Simulation summary

Calculations on W on the Hf site in m-hafnium oxide (net spin 2 μB at charge -2 and 1 μB at charge -3, in a metastable form at charge -2) with HSE06 (remark: one charge is never the lowest (negative U); the same atoms are lower as another defect) yield a transition level above valence band (-2/-3) of 5.23 eV and a transition level below conduction band (-2/-3) of 0.49 eV.
With DD-r²SCAN, we obtain for an interstitial W atom in 4H-silicon carbide (net spin 0 μB at charge +4 and 1 μB at charge +3) (remark: an unsure charge correction) a transition level above valence band (+4/+3) of 0.20 eV and a transition level below conduction band (+4/+3) of 3.30 eV.
Calculations on an interstitial Fe atom in beta-silicon nitride [P6_3/m] (net spin 3 μB at charge -1 and 2 μB at charge -2, in a metastable form at charge -2) with HISS (remark: this method missed its lab check) yield a transition level above valence band (-1/-2) of 5.76 eV and a transition level below conduction band (-1/-2) of 0.86 eV.
With DD-RSH-CAM, we obtain for Pd on the Zr site in orthorhombic zirconia [Pca2_1] (remark: less sure for a partly filled d or f shell) a transition level above valence band (+1/0) of 1.74 eV, a transition level below conduction band (+1/0) of 4.73 eV, a transition level above valence band (0/-1) of 2.40 eV, a transition level below conduction band (0/-1) of 4.07 eV, a transition level above valence band (-1/-2) of 2.81 eV and a transition level below conduction band (-1/-2) of 3.66 eV.